First-principles data

1. W((CH3)3CN)(N(CH3)2) adsorbed on Si-terminated tetragonal WSi2(112): rev-vdW-DF2 closest W(ads)–Si(surf) contact 2.51 angstrom, shortest bond from adsorbate W to surface W 3.31 angstrom, closest N(ads)–Si(surf) contact 1.85 angstrom, C–C bond distance in the adsorbate 1.54 angstrom, longest W–N bond in the adsorbed species 2.27 angstrom, longest C–N bond in the adsorbed species 1.49 angstrom